Calculated properties

| Compound | Method | Remark | Density [g/cm³] | Young's modulus [GPa] | avg. CN of cations | avg. bond length [Å] | Formation energy per atom [eV atom⁻¹] |
|---|---|---|---|---|---|---|---|
| a-Si39.8Al2.1O8.7N49.4 | r2SCAN+rVV10 | a learned potential made the glass | 2.964 | 229.093 | 4.008 | 1.735 | -1.321 |